Computed values

Crystal & Case & Method & Remark & Transition level above valence band of monoclinic HfO2 (+2/+1) [eV] \\
\hline
an O vacancy near the interface of monoclinic HfO2(001) on amorphous SiO2 & 0.6 Å into the amorphous SiO2 from interface 2, at a site bonded to 1 Hf + 1 Si & HISS & one site in one model; a metastable level in HSE06; not converged with the cell's size; the same calculation in HSE06 missed its lab check & 4.64 \\